Simulation summary

Compound, System, Theory, Remark, Optical permittivity perpendicular to c, Optical permittivity along c
Sc-doped wurtzite AlN with Sc on 41.7% of cation sites, "(0001) film, εxx = εyy = +1%, single SQS cell (Al28Sc20N48)", DFT-PBEsol, the same calculation in r2SCAN+rVV10 missed its lab check, 5.64, 6.05
"lithium- and tantalum-codoped wurtzite GaN, with 12.5% and 12.5% of cation sites occupied, respectively", "zero stress, one Ga36Li6Ta6N48 special quasirandom structure (SQS)", hybrid DFT (HSE06), the same calculation in r2SCAN+rVV10 missed its lab check, 5.48, 5.75